According to DD-RSH-CAM, an Ag_Ge center in cristobalite-like germanium diselenide (I-42d, #122) (remark: this charge state isn't settled) has a distance between Ag and its nearest neighbor Se in the 0 charge state of 2.52 Å, an Ag dopant offset from the lattice site at q = 0 of 1.87 Å, a distance between Ag and its nearest neighbor Se in the -1 charge state of 2.51 Å, an Ag dopant offset from the lattice site at q = -1 of 1.73 Å, a distance between Ag and its nearest neighbor Se in the -2 charge state of 2.58 Å and an Ag dopant offset from the lattice site at q = -2 of 0.03 Å.